DFT results

* Li2Ga2Te3Se in C2: r2SCAN+rVV10 ΔE_hull 6 meV per atom, E_coh 3.23 eV atom⁻¹, crystal density 4.60 g/cm^3, ΔHf (incl. SOC) -0.785 eV atom⁻¹
* ZnS in R3m: r²SCAN elastic stiffness C11 130 GPa, elastic stiffness C12 60.0 GPa, elastic stiffness C13 45.1 GPa, elastic stiffness C33 146 GPa, elastic stiffness C44 30.9 GPa, elastic stiffness C14 -1.7 GPa
* Sr3GaAlSn2 in Imm2: r²SCAN electric field gradient Vzz at Ga -4.39 ×10²¹ V/m², EFG asymmetry (Ga) 0.11, absolute value of eQV_zz/h at the gallium nucleus 18.1 MHz, frequency of the uppermost Ga NQR line 9.09 MHz, electric field gradient Vzz at Al -1.34 ×10²¹ V/m², EFG asymmetry (Al) 0.26
* CsLiSbCl6 in P312: r2SCAN+rVV10 frequency of the uppermost Cl NQR line 17.0 MHz
* Rb5UF9 in Cmc2_1: r2SCAN+U magnetic moment on the uranium atom 1.69 μB
* C30H24Cl2N8O2 in P-1: r2SCAN + spin-orbit coupling magnitude of the valence-band spin splitting 0.00 meV, k-linear spin-splitting coefficient of the valence band 0.00 eV Å, magnitude of the conduction-band spin splitting 0.00 meV, conduction-band spin-splitting constant α 0.00 eV Å
* Ca4AgSn3 in P4/mmm: r²SCAN calculated band gap including spin-orbit coupling 0.00 eV
* Pd3Ag2Sn in Cmmm: r²SCAN (remark: metallic, and in good metals electrons carry most of the heat) bulk modulus divided by modulus of rigidity 3.03, P-wave velocity VP 4.22 km s⁻¹, shear-wave speed cs 2.02 km s⁻¹, average sound velocity 2.27 km s⁻¹, ΘD 265 K, κL,min 0.71 W/(m K)
* K3(O2)2Cl in Immm: r²SCAN electron effective mass along [100] 4.3 mₑ, electron effective mass along [010] 15 mₑ
* LiBa2ReN4 in P2_1/m: r2SCAN + spin-orbit coupling r2SCAN-calculated gap including spin-orbit effects 2.19 eV
* Zr2B in C2/m: r²SCAN interband part of Im ε(ω) at a photon energy of 3 eV 13, interband part of Im ε(ω) at a photon energy of 5 eV 8.5
* TaV3Mn4 in Pmmm: r²SCAN cell volume per atom 13.6 Å^3/atom
* Bi3In4S10 in P-1: r²SCAN elastic stiffness C11 105 GPa, elastic stiffness C12 24.7 GPa, elastic stiffness C13 30.3 GPa, elastic stiffness C22 84.5 GPa, elastic stiffness C23 30.0 GPa, elastic stiffness C33 68.4 GPa
* BiU3O4 in P4/mmm: r2SCAN+U spontaneous magnetization 0.58 T, electron spin polarisation at εF 78 %
* Cs3BiO4 in Imm2: r2SCAN+rVV10 cell volume per atom 26.5 Å^3/atom
* NbCoCuAl in F-43m: r²SCAN density of electronic states at εF 0.11 per eV per atom